First-principles data

Crystal & Symmetry & System & Functional & Remark & Highest optical phonon frequency at Γ [1/cm] \\
\hline
SnSi7 & R3 & at 3 GPa & GFN1-xTB (tight binding) & without LO-TO splitting & 486 \\
TiAl intermetallic & P4/nmm, No. 129 & uniaxial strain ∥ [100]: -0.5% & MEAM (force field) & without LO-TO splitting & 358 \\
Bi2Se3 & - & sheet & DFT-PBEsol & without LO-TO splitting & 185 \\
Ba3Ti2SnO9 & Cmmm & - & rigid-ion Morse (force field) & without LO-TO splitting & 696 \\
lead titanium hafnium oxide PbTi2HfO6 & P4/mmm, No. 123 & - & DFT-PBE & without LO-TO splitting & 673 \\
zirconium titanium vanadium silicide ZrTi2VSi4 & Pmmm, No. 47 & - & DFT (LDA) & without LO-TO splitting & 416 \\
cadmium mercury telluride Cd3HgTe4 & P3m1, No. 156 & - & PET-OMAD-S (machine-learned potential) & without LO-TO splitting & 155 \\
tin silicide SnSi5 & P3m1, No. 156 & [0001]–[11-20] shear strain: +2.4% & PET-MAD-S 1.6 (machine-learned potential) & without LO-TO splitting & 493 \\